First-principles data

| Compound | Space group | Theory | K0 [GPa] |
|---|---|---|---|
| TiMnN | I-4m2 | MACE-MPA-0 (machine-learned potential) | 94 |